First-principles data

## monoclinic HfO₂ (-111) surface after fluorination (18.3 × 10¹⁴ F atoms/cm²), Hf atom (bonded to 3 N and 5 C, and to F of the surface) of intact adsorbed HfCp(NMe2)3, surface concentration Γ = 0.76 nm⁻²
r2SCAN ΔSCF on r2SCAN+rVV10 geometries results
remark: its lab check passed, but had no case like this; the surface is metastable, as it has a lower form; its calibration, in a metal, may not carry over; a bond of the surface opens; less sure for a transition metal in a compound
Hf 4f7/2 BE (vs. E_vac of the adsorbate-free surface, one-point calibration to experiment): 22.54 eV